Calculated properties

| Crystal | Space group | Theory | Remark | Mixing enthalpy with respect to P2/c InVO4 and P2/c GaVO4 [meV per atom] |
|---|---|---|---|---|
| In3GaV4O16 | C2 | PBEsol+U | doubtful: it includes the strain energy of another functional's geometry | 11.73 |
| InGa3V4O16 | C2 | HSE | - | 12.54 |